Computed values

transition-state theory with Eckart tunneling on PW6B95-D3(BJ)//ωB97X-D3(BJ) gives the vapor-phase ligand metathesis of PtH(CH$_3$)(CO)$_2$ with BH$_3$ giving PtH$_2$(CO)$_2$ and BH$_2$CH$_3$ (remark: not checked against measurements; overstated, as the saddle lies below the reactants) a log10(k$_∞$/cm³ molecule⁻¹ s⁻¹) at 100 °C of -14.0, a log10(k$_∞$/cm³ molecule⁻¹ s⁻¹) at 200 °C of -13.9, a log10(k$_∞$/cm³ molecule⁻¹ s⁻¹) at 300 °C of -13.8 and a log10(k$_∞$/cm³ molecule⁻¹ s⁻¹) at 400 °C of -13.7. r²SCAN+rVV10//rev-vdW-DF2 gives atomic O adsorbed on Si/Ti-terminated C54-TiSi2(131) (axes a < b < c) (remark: the same calculation in rev-vdW-DF2 missed its lab check) an E$_f$ (vs. H$_2$O(g), H$_2$(g)) of -1.99 eV. r²SCAN predicts that an O atom (bonded to 3 In; 2.55 Å from the defect) at an O vacancy with one H 2.3 Å away (charge -1; as H on metal; the missing O was bonded to 4 In; the metals nearest to the vacant site are Ga at 1.6 Å, In at 2.2 Å, In at 2.3 Å, In at 2.6 Å and In at 3.7 Å) in indium gallium oxide (amorphous, 3 In per 1 Ga) (remark: not checked against measurements; a learned potential made the glass; it may ionize in a larger cell; metals trap two of the electrons, and in HSE06 such forms are almost never as stable as charge +1; without the cell's charged background, about 0.2 eV higher per unit of positive charge; with the core hole its sign may differ) has an initial-state O 1s core-level binding energy shift relative to the O average in the defect-free film of -0.70 eV and an O 1s BE shift (initial state only, same atom, defective minus pristine) of -0.22 eV. r²SCAN on r²SCAN+rVV10 geometries predicts that intact adsorbed Hf(OtBu)4 on β-Si$_3$N$_4$ (0001) facet functionalized with NH$_2$ at 6.0/nm² and NH at 6.0/nm² (coverage 0.67 per nm²) has a vacuum level with the adsorbate relative to that of the adsorbate-free surface of -0.35 eV. ωB97M-V//ωB97X-D3(BJ) gives the gas-phase dissociative ionization e⁻ + P(iPr)3 → P(iPr)2⁺ + iPr + 2 e⁻ (remark: not checked against measurements) a thermodynamic threshold energy at 0 K of 9.83 eV. PBEsol on HSE06 geometries predicts that tellurium substituting for oxygen in monoclinic zirconium(IV) oxide (charge -1, spin 1/2, on the O site with 3 Zr at a mean 2.09 Å, about C1 symmetry, nucleus: Zr with 7 O at 2.06 to 2.26 Å, 3.22 Å from the atom with the most spin) (remark: hardly checked against measurements for such a metal; the orbital term is left out, and may be large; the isotropic part lacks core polarization) has a b(⁹¹Zr) (axial hf coupling, A∥ = a + 2b) of -1.55 MHz. RPBE gives diffusion of the pair of substitutional Al and a vacancy on Ti sites along the Σ11 (113)[1-10] symmetric tilt grain boundary in rock-salt TiN (remark: not checked against measurements; not relaxed in its magnetic state) a segregation energy relative to the same defect in bulk TiN (negative = favourable) of -0.80 eV. r²SCAN gives the vacancy–sulfur complex ($\mathrm{v_{Ge}}$–$\mathrm{S_{Ge}}$) in diamond-cubic germanium (at the measured lattice, charge 0) (remark: such values missed their lab check; the ground state's spin is unsure; one k-point can split like atoms by about 0.3 eV) an initial-state ΔBE(Ge 2p) vs. defect-free crystal (single atom at r = 2.7 Å from defect center) of -0.67 eV, an initial-state Ge 2p core-level shift (CLS) in binding energy vs. pristine bulk, mean over 2 atoms 2.8 Å from the defect centre of 0.16 eV, an initial-state Ge 2p core-level shift (CLS) in binding energy vs. pristine bulk, mean over 3 atoms 3.1 Å from the defect centre of 0.68 eV, an initial-state Ge 2p core-level shift (CLS) in binding energy vs. pristine bulk, mean over 2 atoms 4.0 Å from the defect centre of 0.16 eV, a mean initial-state Ge 2p binding energy shift from the pristine crystal for 2 atoms at 4.1 Å from the defect centre, 3rd highest in value of 3 inequivalent sets there of -0.23 eV and an initial-state ΔE$_B$(Ge 2p) w.r.t. perfect crystal (one atom at r = 4.1 Å from defect center, 2nd highest value of 3 site types at this r) of -0.13 eV. RPBE//rev-vdW-DF2 predicts that the bond-breaking step CH$_3$OH* → CH$_3$O* + hydrogen adatom on molybdenum (321) with a preadsorbed CO density of 9.0 nm⁻² (1.11 nm² cell) (remark: the layer has a lower arrangement that the search missed; the layer rearranges into a higher form than its reference, and a lower one may exist; the search may have missed a lower arrangement of the layer) has an activation energy (E$_a$) relative to the adsorbed reactant state of 0.82 eV and a ΔE$_{TS}$ relative to the clean surface (gas-phase reference for both) of 0.58 eV. PW6B95-D3(BJ) on a saddle from the learned potential OrbMol-v2 gives the gas-phase reaction HfCp2Cl2 + Si(NH2)4 → Hf(NHSi(NH2)3)Cp2Cl + HCl (second reactant: a molecular model of an amino group; surface modeled: silicon nitride) (remark: not checked against measurements; DFT didn't confirm this saddle) an electronic energy of the singlet transition state relative to the separated reactants of 43.4 kJ mol⁻¹. optB86b-vdW gives a bilayer of H-MoSeTe (Se-Mo-Te from the bottom) sliding from AbA BcB to AbA CaC stacking (sites lettered from the bottom, anions in capitals) (remark: not checked against measurements; sensitive to the choice of valence shells) an interlayer binding energy (in AbA BcB stacking) of 25.75 meV/Å², a ΔE$_{slide}$ out of the AbA BcB stacking configuration of 23.68 meV per unit cell, a sliding barrier per area (out of AbA BcB stacking) of 2.358 meV/Å², a sliding energy barrier from AbA CaC stacking of 14.83 meV per unit cell and a peak interlayer shear stress (out of AbA BcB stacking) of 578 MPa. HSE gives F on O's site next to In on Hf's site in monoclinic HfO2 [P21/c] (in its lowest form at each charge) (remark: not checked against measurements) an Ω$_{rel}$ at q = 0 of 3.0 Å³, a slope of the defect formation energy versus biaxial strain in the (001) plane (tensile positive) for charge state 0 of -47 meV/% and a strain derivative of the defect formation energy under uniaxial tension along [100], charge state 0 of -23 meV/%.